Calculated properties

We ran hybrid DFT (HSE06) on Ce4HfO10 (R-3m) and found that its theoretical band gap is 3.15 eV.

When Ti2ON2 (P1) is calculated with hybrid DFT (HSE06), the theoretical band gap is 2.04 eV.

When AlCrF5 (Immm) is calculated with r²SCAN+U, the theoretical band gap is 1.55 eV.

When CoZr3Se6 (R-3) is calculated with hybrid DFT (HSE06), the theoretical band gap is 0.00 eV.

When Na3FeSn3S8 (R-3m) is calculated with hybrid DFT (HSE06), the theoretical band gap is 0.00 eV.

When PdPtAuTe4 (Imma) is calculated with hybrid DFT (HSE06), the theoretical band gap is 0.00 eV.

We ran DFT (r2SCAN) on SrMnPdGe2 (I-4m2) and found that its theoretical band gap is 0.00 eV.

We ran hybrid DFT (HSE06) on LaCuZnFeO6 (Pc) and found that its theoretical band gap is 1.18 eV.

We ran hybrid DFT (HSE06) on Rb2(N3)Br (P4/mbm) and found that its theoretical band gap is 5.23 eV.

When AgPSe3F6 (C2/m) is calculated with hybrid DFT (HSE06), the theoretical band gap is 2.86 eV.

We ran hybrid DFT (HSE06) on BaTiSiO5 (C2/c) and found that its theoretical band gap is 4.13 eV.

We ran DFT (r2SCAN) on Ta3W (Cmmm) and found that its theoretical band gap is 0.00 eV.